Simulation summary

amorphous form of InGaZnO4, O atom (neighbours Ga at 1.95 Å (which has 4 O), Zn at 2.11 Å (4 O), Zn at 2.17 Å (5 O), In at 2.20 Å (5 O); 2.24 Å from the defect) at an O vacancy (charge +2; the missing O was bonded to 1 In, 1 Ga and 2 Zn; nearest metals Zn at 1.9 Å, Ga at 2.4 Å, Zn at 2.5 Å, In at 2.6 Å and Ga at 3.4 Å), 1 eV line broadening, absolute energy scale set by the measured peak of ZnO | r2SCAN with a full core hole (remark: not checked against measurements; a learned potential made the glass; includes a lasting rearrangement of the glass) | O K-edge absorption cross section at the 1st of 2 peaks: 1.42 Mb | maximum cross-section σ_max of O K-edge absorption peak 2 of 2: 0.40 Mb
cobalt (space group No. 225), In on a lattice site | RPBE (remark: this method missed its lab check) | formation energy change ΔE_form for a -1.5% hydrostatic change in cell volume: 170 meV | formation energy change ΔE_form for a +1.5% hydrostatic change in cell volume: -164 meV | change in defect formation energy at -2% biaxial strain in the (111) plane: 340 meV | change in defect formation energy at +2% biaxial strain in the (111) plane: -308 meV | ΔE^f (σ ∥ [100], ε = -1%): 30 meV | ΔE^f (σ ∥ [100], ε = +1%): -30 meV